Calculated properties

Q: What does SevenNet-l3i5 (machine-learned potential) give for YInS2 (space group R-3m)?
A: The elastic tensor component C44 is 7.04 GPa, the isotropic Poisson ratio (VRH) is 0.337, the polycrystalline longitudinal sound velocity is 3.538 km/s, the polycrystalline shear wave velocity is 1.754 km/s and the Debye temperature derived from elastic moduli is 197.7 K.